DFT results

At the transition-state theory on optB88-vdW//r2SCAN+rVV10 level, the reaction N-H* + Hf(NMe2)4 → N-Hf(NMe2)3* + HNMe2 (Hf(NMe2)4 = tetrakis(dimethylamido)hafnium) at a full inhibitor layer of dichlorodimethylsilane (bound by SiMe2Cl2 + H* → SiC2H6Cl* + HCl; 2.6 per nm²) on amorphous Si3N4 with 4.3 NH2 and 4.3 NH per nm² (1.16 nm² cell, gas at 10 Pa) (remark: not checked against measurements; its edge-sharing tetrahedra may be unusually reactive; one patch of a glass that a learned potential made; the slab has a lower form; with estimated vibrations) shows a Arrhenius activation energy of the reaction from the adsorbed state (250 °C) of 1.82 eV, a log10 of the rate constant of the reaction from the adsorbed state in s⁻¹ (250 °C) of -8.9 and a log10 of the reaction probability per collision (250 °C) of -19.5.

According to transition-state theory on r2SCAN+rVV10, the reaction O-H* + HfCl4 → O-HfCl3* + HCl on amorphous Al2O3 with 7.2×10¹⁴ OH/cm² (1.11 nm² cell, gas at 10 Pa) (remark: this method missed its lab check on sticking probabilities; includes a surface proton's move; one patch of a glass that a learned potential made; other bonds change too; the saddle may be that of another motion; the slab has a lower form) has a Arrhenius activation energy of the reaction from the adsorbed state (250 °C) of 0.85 eV, a log10 of the prefactor of the reaction from the adsorbed state in s⁻¹ (250 °C) of 14.3 and a log10 of the rate constant of the reaction from the adsorbed state in s⁻¹ (250 °C) of 6.2.

According to transition-state theory on r2SCAN+rVV10, the reaction HfCl4 → HfCl3* + Cl* at a full inhibitor layer of bis(dimethylamino)dimethylsilane (bound by SiMe2(NMe2)2 → SiC6H17N2* + ½ H2; 1.9 per nm²), less one molecule per cell, on bare Ru(0001) slab (1.57 nm² cell, gas at 10 Pa) (remark: not checked against measurements; with estimated vibrations) has a Arrhenius activation energy of the reaction from the adsorbed state (250 °C) of 0.28 eV, a log10 of the prefactor of the reaction from the adsorbed state in s⁻¹ (250 °C) of 13.1, a log10 of the rate constant of the reaction from the adsorbed state in s⁻¹ (250 °C) of 10.4, a log10 of the reverse rate constant in s⁻¹ (250 °C) of 12.6 and a log10 of the forward rate per site in s⁻¹, ignoring the reverse reaction (250 °C) of 4.1.

According to transition-state theory on ωB97M-V//r2SCAN+rVV10, the reaction O-H* + TiBr4 → O-TiBr3* + HBr at a full inhibitor layer of (dimethylamino)trimethylsilane (bound by SiMe3(NMe2) + H* → SiC3H9* + C2H7N; 0.7 per nm²) on SiOCH, modeled as methylated amorphous SiO2 with 2.8 Si-CH3 and 1.4 OH per nm² (1.45 nm² cell, gas at 10 Pa) (remark: not checked against measurements; one patch of a glass that a learned potential made; the slab may have a lower form; with estimated vibrations) has a Arrhenius activation energy of the reaction from the adsorbed state (400 °C) of 0.97 eV, a log10 of the rate constant of the reaction from the adsorbed state in s⁻¹ (400 °C) of 5.8, a log10 of the reverse rate constant in s⁻¹ (400 °C) of 6.7, a Arrhenius activation energy of desorption of the gaseous product (400 °C) of 0.32 eV, a log10 of the rate constant of desorption of the gaseous product in s⁻¹ (400 °C) of 11.3 and a log10 of the reaction probability per collision (400 °C) of -7.8.

At the transition-state theory on optB88-vdW//r2SCAN+rVV10 level, the reaction Ru(EtCp)* + H2 → RuH(EtCp)* + H* (with that H on an atom that held the fragment) on a-TiO2 (4.1 OH/nm²) after the reaction O-H* + Ru(EtCp)2 → O-Ru(EtCp)* + EtCpH (1.46 nm² cell, gas at 10 Pa) (remark: not checked against measurements; includes a rearrangement of the surface; one patch of a glass that a learned potential made; the adsorbed molecule has a nearly broken bond) shows a Arrhenius activation energy of the reaction from the adsorbed state (250 °C) of 0.60 eV, a log10 of the rate constant of the reaction from the adsorbed state in s⁻¹ (250 °C) of 7.2 and a log10 of the forward rate per site in s⁻¹, ignoring the reverse reaction (250 °C) of -1.5.

At the transition-state theory on optB88-vdW//r2SCAN+rVV10 level, the reaction AlMe3 → C3H8Al* + H* (by C-H scission; AlMe3 = trimethylaluminium) at a full inhibitor layer of (dimethylamino)trimethylsilane (bound by SiMe3(NMe2) → SiC5H14N* + ½ H2; 2.0 per nm²) on bare W(110) slab (1.48 nm² cell, gas at 10 Pa) (remark: not checked against measurements; from a constrained structure, not a true saddle; other bonds change too; the top may be a constrained point on the way into the layer; with estimated vibrations) shows a Arrhenius activation energy of the reaction from the adsorbed state (250 °C) of 0.27 eV, a log10 of the rate constant of the reaction from the adsorbed state in s⁻¹ (250 °C) of 9.5, a log10 of the reverse rate constant in s⁻¹ (250 °C) of -2.2 and a log10 of the reaction probability per collision (250 °C) of -2.1.

At the transition-state theory on r2SCAN+rVV10 level, the reaction Hf(MeCp)2Me(OMe) → Hf(MeCp)2(OMe)* + Me* (Hf(MeCp)2Me(OMe) = methoxo(methyl)bis(methylcyclopentadienyl)hafnium) at a full inhibitor layer of butylphosphonic acid (bound by BuPO3H2 → PC4H10O3* + ½ H2; 5.4 per nm²) on bare Cu(111) (1.48 nm² cell, gas at 10 Pa) (remark: not checked against measurements; a surface atom is drawn up, over an unknown barrier; from a constrained structure, not a true saddle; the inhibitors move aside, over an unknown barrier; the top may be a constrained point on the way into the layer; with estimated vibrations) shows a Arrhenius activation energy of the reaction from the adsorbed state (250 °C) of 3.31 eV, a log10 of the prefactor of the reaction from the adsorbed state in s⁻¹ (250 °C) of 12.7, a log10 of the rate constant of the reaction from the adsorbed state in s⁻¹ (250 °C) of -19.2 and a log10 of the forward rate per site in s⁻¹, ignoring the reverse reaction (250 °C) of -29.5.

According to transition-state theory on rev-vdW-DF2//r2SCAN+rVV10, the reaction Mo(PhEt)2 → C16H19Mo* + H* (by C-H scission; Mo(PhEt)2 = bis(ethylbenzene)molybdenum) at a full inhibitor layer of pyridine (bound by pyridine → C5H4N* + ½ H2; 4.6 per nm²), less one molecule per cell, on bare Mo(110) (1.54 nm² cell, gas at 10 Pa) (remark: not checked against measurements; a spectator ligand has slipped on or left its metal; with estimated vibrations) has a Arrhenius activation energy of the reaction from the adsorbed state (250 °C) of 1.43 eV, a log10 of the rate constant of the reaction from the adsorbed state in s⁻¹ (250 °C) of -1.3 and a log10 of the reverse rate constant in s⁻¹ (250 °C) of 1.3.

According to transition-state theory on optB88-vdW//r2SCAN+rVV10, the reaction O-H* + MoCp2H2 → O-MoH(C5H5)2* + H2 (MoCp2H2 = bis(cyclopentadienyl)dihydridomolybdenum) on TiN(111), with a full layer of O in the places of the next N, and H on one O in three (0.93 nm² cell, gas at 10 Pa) (remark: r2SCAN+rVV10 missed its lab check on sticking probabilities; from a constrained structure, not a true saddle; with estimated vibrations) has a Arrhenius activation energy of the reaction from the adsorbed state (250 °C) of 1.15 eV, a log10 of the rate constant of the reaction from the adsorbed state in s⁻¹ (250 °C) of 1.7 and a log10 of the reaction probability per collision (250 °C) of -5.7.

According to transition-state theory on rev-vdW-DF2//r2SCAN+rVV10, the reaction Si-H* + HfCpCl3 → Si-Cl* + HfH(C5H5)Cl2 (HfCpCl3 = trichloro(cyclopentadienyl)hafnium) on Si(100)-(2×1), with one H on each dimer atom (1.18 nm² cell, gas at 10 Pa) (remark: this method missed its lab check on sticking probabilities) has a Arrhenius activation energy of the reaction from the adsorbed state (250 °C) of 1.11 eV, a log10 of the rate constant of the reaction from the adsorbed state in s⁻¹ (250 °C) of 1.2, a log10 of the reverse rate constant in s⁻¹ (250 °C) of 10.0 and a log10 of the reaction probability per collision (250 °C) of -13.0.

According to transition-state theory on r2SCAN+rVV10, the reaction [C4H9O3P]H* + Hf(NMe2)4 → [C4H9O3P]Hf(NMe2)3* + HNMe2 (Hf(NMe2)4 = tetrakis(dimethylamido)hafnium) at a full inhibitor layer of butylphosphonic acid (bound by BuPO3H2 + OH* → PC4H10O3* + H2O; 4.7 per nm²) on amorphous Ta2O5 with 4.7 OH per nm² (1.27 nm² cell, gas at 10 Pa) (remark: not checked against measurements; an unconfirmed saddle; one patch of a glass that a learned potential made; the slab has a lower form; with estimated vibrations) has a Arrhenius activation energy of the reaction from the adsorbed state (250 °C) of 0.93 eV, a log10 of the prefactor of the reaction from the adsorbed state in s⁻¹ (250 °C) of 10.9, a log10 of the rate constant of the reaction from the adsorbed state in s⁻¹ (250 °C) of 1.9 and a log10 of the reaction probability per collision (250 °C) of -11.6.

According to transition-state theory on rev-vdW-DF2//r2SCAN+rVV10, the reaction O-H* + SiMe3(NMe2) → O-SiMe3* + HNMe2 (SiMe3(NMe2) = (dimethylamino)trimethylsilane) on amorphous HfO2 with 6.7×10¹⁴ OH/cm² (1.19 nm² cell, gas at 10 Pa) (remark: this method missed its lab check on sticking probabilities; one patch of a glass that a learned potential made) has a Arrhenius activation energy of the reaction from the adsorbed state (250 °C) of 0.61 eV, a log10 of the rate constant of the reaction from the adsorbed state in s⁻¹ (250 °C) of 6.0, a log10 of the reverse rate constant in s⁻¹ (250 °C) of 3.5 and a log10 of the reaction probability per collision (250 °C) of -6.1.